Simulation summary

crystal; case; theory; remark; energy of reaction for the conversion [eV]
bare bixbyite In2O3(111); reaction In* + GaCl3(g) → [1 Ga in In's place]* + InCl3(g) at a top In atom (originally bonded to 5 O), 1.78 nm² cell; RPBE//r2SCAN+rVV10; not checked against measurements; 0.04
uncovered (110) surface of SnO2 in the rutile structure; reaction Sn* + SiF4(g) → [1 Si in Sn's place]* + SnF4(g) at a top Sn atom (originally bonded to 5 O), periodic surface cell, 1.29 nm² in area; HSE06-D3(BJ)//r2SCAN+rVV10; "not checked against measurements; sensitive to the slab's thickness"; 3.34
adsorbate-free amorphous Al2O3; reaction Al* + WF6(g) → [1 W in Al's place, with 3 F adsorbed]* + AlF3(g) at a top Al atom (originally bonded to 3 O), periodic surface cell, 1.11 nm² in area; rev-vdW-DF2//r2SCAN+rVV10; "not checked against measurements; one patch of a glass that a learned potential made"; -2.89
clean monoclinic ZrO2(-111) surface; reaction Zr* + 2 BCl3(g) → [2 B in Zr's place, with 2 Cl adsorbed]* + ZrCl4(g) at a top Zr atom (originally bonded to 6 O), periodic surface cell, 1.33 nm² in area; rev-vdW-DF2//r2SCAN+rVV10; not checked against measurements; -4.42
adsorbate-free β-Ga2O3(010); reaction Ga* + NbCl5(g) → [1 Nb in Ga's place, with 2 Cl adsorbed]* + GaCl3(g) at a top Ga atom (originally bonded to 3 O), periodic surface cell, 1.37 nm² in area; HSE06-D3(BJ)//r2SCAN+rVV10; "not checked against measurements; the surface is metastable, as it has a lower form"; -4.80
bare wz-ZnO(10-10); reaction Zn* + ZrCl4(g) → [1 Zr in Zn's place, with 2 Cl adsorbed]* + ZnCl2(g) at a top Zn atom (originally bonded to 3 O), periodic surface cell, 1.34 nm² in area; rev-vdW-DF2//r2SCAN+rVV10; not checked against measurements; -2.60
NiO (100) surface, no adsorbates; reaction Ni* + AlCl3(g) → [1 Al in Ni's place, with 1 Cl adsorbed]* + NiCl2(g) at a top Ni atom (originally bonded to 5 O), periodic surface cell, 1.38 nm² in area; HSE06-D3(BJ)//r2SCAN+rVV10; not checked against measurements; -1.22
clean monoclinic HfO2(-111) surface; reaction Hf* + 2 B(CH3)3(g) → [2 B in Hf's place, with 2 CH3 adsorbed]* + Hf(CH3)4(g) at a top Hf atom (originally bonded to 6 O), periodic surface cell, 1.31 nm² in area; HSE06-D3(BJ)//r2SCAN+rVV10; not checked against measurements; 3.43
clean Y2O3(111) slab with the bixbyite structure; reaction Y* + WCl6(g) → [1 W in Y's place, with 3 Cl adsorbed]* + YCl3(g) at a top Y atom (originally bonded to 5 O), periodic surface cell, 1.94 nm² in area; HSE06-D3(BJ)//r2SCAN+rVV10; not checked against measurements; -7.67
MgO (100) surface, no adsorbates; reaction Mg* + Ga(CH3)3(g) → [1 Ga in Mg's place, with 1 CH3 adsorbed]* + Mg(CH3)2(g) at a top Mg atom (originally bonded to 5 O), periodic surface cell, 1.41 nm² in area; HSE06-D3(BJ)//r2SCAN+rVV10; not checked against measurements; 2.85
bare hexagonal La2O3(0001); reaction La* + Al(CH3)3(g) → [1 Al in La's place]* + La(CH3)3(g) at a top La atom (originally bonded to 6 O), 1.20 nm² cell; RPBE//r2SCAN+rVV10; not checked against measurements; 3.37
uncovered (110) surface of TiO2 in the rutile structure; reaction Ti* + 2 Ga(CH3)3(g) → [2 Ga in Ti's place, with 2 CH3 adsorbed]* + Ti(CH3)4(g) at a top Ti atom (originally bonded to 5 O), periodic surface cell, 1.15 nm² in area; RPBE//r2SCAN+rVV10; "not checked against measurements; a state may be metastable; sensitive to the slab's thickness; the new atom lies far from the old one's site"; 2.75